PBEsol on r²SCAN geometries predicts that Sn dissolved in trinickel silicide (Ni3Si) [Pm-3m] (rich limits from the elemental reference phases or the onset of spontaneous vacancy formation, neglecting secondary compound phases) (remark: the same calculation in r2SCAN missed its lab check; this route is in doubt) has an equilibrium activation energy for diffusion by the Ni vacancy mechanism, relative to its most stable site (Ni-rich limit) of 4.72 eV and an activation energy for Ni-vacancy-mediated diffusion at equilibrium under Si-rich conditions, referenced to the most stable site of 1.72 eV. r2SCAN gives Ti dissolved in nickel disilicide (NiSi2) [Fm-3m] (rich limits from the elemental reference phases or the onset of spontaneous vacancy formation, neglecting secondary compound phases) (remark: this method missed its lab check; this route is in doubt) an equilibrium activation energy for diffusion by the Ni vacancy mechanism, relative to its most stable site (Ni-rich limit) of 5.54 eV and an activation energy for Ni-vacancy-mediated diffusion at equilibrium under Si-rich conditions, referenced to the most stable site of 4.69 eV.